DFT-r2SCAN run on GaAl5O9 [P-3] (remark: the crystal is unstable) finished: energy given off on taking up solid Ni = 0.02 eV per Ni atom
DFT-r2SCAN run on AlTaO4 [P2/c] finished: energy given off on taking up solid Ni = 0.00 eV per Ni atom, mass that the first step takes up as Ni = 0.0 %
DFT-r2SCAN run on olivine-type BeAl2O4 finished: energy given off on taking up solid Ni = 0.00 eV per Ni atom, mass that the first step takes up as Ni = 0.0 %
DFT-r2SCAN run on TaW3C4 [P-6m2] (remark: the crystal is unstable) finished: energy given off on taking up solid Ni = 2.07 eV per Ni atom